Computed values

wurtzite GaN with Sc on 25% of the cation sites, (0001) film at -2% biaxial strain, one quasi-random Ga36Sc12N48 cell; r²SCAN (remark: not checked against measurements); static permittivity perpendicular to c (at fixed strain) 10.08; static permittivity along c (at fixed strain) 11.74
wz-GaN:Mg,Hf with 8.33% Mg and 8.33% Hf as percentages of all cation sites, (0001) growth plane, -2% biaxial strain, disorder represented by a single quasi-random Ga<sub>40</sub>Mg<sub>4</sub>Hf<sub>4</sub>N<sub>48</sub> supercell; r²SCAN (remark: not checked against measurements); static permittivity perpendicular to c (at fixed strain) 9.48; static permittivity along c (at fixed strain) 11.33
wz-AlN:Zn,Ti with 12.5% Zn and 12.5% Ti as percentages of all cation sites, relaxed lattice parameters and positions (zero stress), one Al<sub>36</sub>Zn<sub>6</sub>Ti<sub>6</sub>N<sub>48</sub> SQS, no configurational averaging; r²SCAN; static permittivity perpendicular to c (at fixed strain) 9.40; static permittivity along c (at fixed strain) 12.04
Gd-substituted wurtzite Al<sub>0.67</sub>Sc<sub>0.33</sub>N (2.08% cation-site substitution), relaxed lattice parameters and positions (zero stress), one Al<sub>31</sub>Sc<sub>16</sub>GdN<sub>48</sub> SQS, no configurational averaging; DFT-LDA; static permittivity perpendicular to c (at fixed strain) 10.00; static permittivity along c (at fixed strain) 13.99